Computed values

AlRuVTa (F-43m, #216), neutral Vac(Ta), 32-atom cell, from the pure elements
functional: DFT (PBEsol)
defect formation energy: 2.78 eV

Fe2RhPd (P4/mmm), neutral Rh-on-Fe antisite, 32-atom cell, from the pure elements
functional: r2SCAN meta-GGA
defect formation energy: 0.40 eV

SnCuZr(11-20) surface (P63mc, #186), 6.6 Å film
functional: DFT (PBEsol)
work function φ: 4.29 eV

SrS2O6 (R3), sheet, 4 layers
functional: r2SCAN meta-GGA
EA: 2.03 eV

MgAgAs-type PtTiGe, Mg(Ti), 1 in 8
functional: rSCAN
computed max. energy gap near E_F: 0.824 eV
computed HOMO-LUMO gap: 0.000 eV

DyVO4 (I41/a)
functional: DFT (PBEsol)
maximum local spin moment: 4.871 Bohr magnetons
experiment: DyVO4 (I41/amd): ordered moment 9 μB (for Dy, 1.85 K)

NbTaCN (P63mc, #186), neutral V(C), 32-atom cell
functional: DFT (PBEsol)
DOS within ~0.4 eV of E_F: 0.329 states/eV per atom

Pd5Se(100) surface (C2/m, #12), 15.4 Å film
functional: OFR2
work function φ: 4.97 eV

Ga3PtSr(100) surface (I4mm, #107), 8.7 Å film
functional: DFT (PBEsol)
DOS within ~0.2 eV of E_F: 0.457 states/eV per atom

NiPtRhW (I-4m2, #119)
functional: rev-vdW-DF2
DOS within ~0.2 eV of E_F: 0.649 states/eV per atom
Fermi-surface average of v_F: 3.999 10⁵ m/s

AlMo4W2Ti (R-3m, #166), Fe(Mo) (next to 1 Al, 3 Ti and 4 W), 1 in 16
functional: r2SCAN+SOC
DOS within ~0.4 eV of E_F: 0.753 states/eV per atom

ordered Cd0.6Zn0.4S0.6Te0.4 (Cm, #8)
functional: Stillinger-Weber (force field)
volume per atom: 26.1 Å^3/atom